DFT results

an excess chlorine atom in a-MoN (in one cell, at the most stable site, with nearby atoms Mo 2.45, Mo 2.46, Mo 2.52, Mo 2.63, N 2.67, N 2.67 Å away, without zero-point energy) was studied in DFT (r2SCAN) (remark: not checked against measurements; a most stable site has a host atom moved to another place, and a lower one may have been missed; a learned potential made the glass), where its energy change per atom on dissolving from Cl2 gas into the most stable site equals -0.39 eV.

an excess oxygen atom in a-Ru37Ta37N26 (mean over cells, without zero-point energy) was studied in PBEsol on rescaled r2SCAN geometries (remark: not checked against measurements; a learned potential made the glass), where its solution energy per atom at the most stable site relative to triplet O2 gas equals -3.31 eV.